Computed values

With MACE-MPA-0 (machine-learned potential), we obtain for LaMn2Si2 (space group I4/mmm) (+1.5% uniaxial strain along [110]) a strain energy E_s of 1.757 meV per atom and a uniaxial tensile stress (negative in compression) of 2.119 GPa.
Calculations on VNbCN (space group P4/mmm) (+2.4% biaxial strain in the (001) plane) with PET-OMAD-S (machine-learned potential) yield a strain energy E_s of 21.95 meV per atom and an avg. in-plane stress (+ = tension) of 14.26 GPa.
Calculations on SrHfO3 (space group Imma) (-3% biaxial strain in the (001) plane) with WC yield a strain energy E_s of 24.42 meV per atom and an avg. in-plane stress (+ = tension) of -10.07 GPa.
With GGA-PBEsol, we obtain for Mg2ZnO3 (space group Immm) (+1.5% biaxial strain in the (001) plane) a strain energy E_s of 4.383 meV per atom and an avg. in-plane stress (+ = tension) of 5.137 GPa.
Calculations on GaAlO3 (space group Cm) (-3% biaxial strain in the (001) plane) with PET-OMAD-S (machine-learned potential) yield a strain energy E_s of 18.42 meV per atom and an avg. in-plane stress (+ = tension) of -9.633 GPa.
With rev-vdW-DF2, we obtain for ordered CsAl0.5Ga0.5S2 (space group C2) (+2.4% biaxial strain in the (001) plane, other dimensions held) a strain energy E_s of 3.205 meV per atom and an avg. in-plane stress (+ = tension) of 0.727 GPa.
With rigid-ion Morse (force field), we obtain for Al2SiO5 (space group Pnnm) (+3% uniaxial strain along [001]) a strain energy E_s of 7.412 meV per atom and a uniaxial tensile stress (negative in compression) of 7.402 GPa.
Calculations on InGaAl2O6 (space group R3) (+1% uniaxial strain along [0001]) with r2SCAN+D3(BJ) yield a strain energy E_s of 0.940 meV per atom and a uniaxial tensile stress (negative in compression) of 3.115 GPa.